Calculated properties

reaction Mo((CH3)3CN)2(N(CH3)2)2* → Mo((CH3)3CN)(N(CH3)2)2* + (CH3)3CN* on Si-terminated tetragonal MoSi2(112) precovered with 4.8 H per nm², supercell area of 1.65 nm² / rev-vdW-DF2 / Mo-N separation at the saddle point for the dissociating bond 2.88 Å / abs(ν_imag) at the TS, rigid slab 147 cm^-1 / net adsorbate charge at the transition state from Bader analysis -1.15 e / ΔZPE‡ (forward) -0.02 eV
Mo((CH3)3CN)2(NH2)(ads) → Mo((CH3)3CN)2(ads) + NH2(ads) on the Mo/N-terminated β-Mo2N(001) surface / rev-vdW-DF2 (remark: the program warned about an electronic state) / Mo-N separation at the saddle point for the dissociating bond 2.90 Å / abs(ν_imag) at the TS, rigid slab 186 cm^-1 / net adsorbate charge at the transition state from Bader analysis -1.23 e / ΔZPE‡ (forward) -0.08 eV